Calculated properties

## Rh2In [Pnma]
r2SCAN meta-GGA results
calculated bandgap: 0.0 eV

## CdBe4Te5 [I-4m2, tetragonal]
HSE06 hybrid DFT results
calculated bandgap: 2.5 eV

## Y3CuGe3 [Imm2]
r2SCAN meta-GGA results
magnetic moment per atom: 0.1 μB per atom

## Ag2HgGeTeSe3 [P1], neutral Ag vacancy
r2SCAN meta-GGA results
vacancy-induced change in total magnetic moment: 0.00 μ_B

## Ti2V2SiC3 [P6_3/mmc, hexagonal]
r2SCAN meta-GGA results
bulk modulus: 229 GPa

## Cs8AgCu16V7Se32 [P1, triclinic], (1 0 0) facet
r2SCAN+rVV10 results
specific surface energy: 0.4 J m⁻²

## CaTi4N6 [C2/m, monoclinic]
HSE06 hybrid DFT results
calculated minimum direct energy gap: 2.04 eV

## Ta2GaN [P6_3/mmc, hexagonal]
DFT (PBEsol) results
ΔH_f: -0.7 eV atom⁻¹